First-principles data

| Crystal | Case | Theory | Remark | Common logarithm of the equilibrium binding constant at 25 °C |
|---|---|---|---|---|
| reaction [Ir(H2O)6]³⁺ + C2H4NO2⁻ ⇌ [Ir(C2H4NO2)(H2O)4]²⁺ + 2 H2O in aqueous solution | ligand, in any protonation state: glycinate | PBE0-D3(BJ)/SMD//B3LYP-D4 with 12 explicit outer waters | the same calculation in ωB97M-V/SMD missed its lab check; the method's mean absolute error on like measurements is 3.3 log units | 20.0 |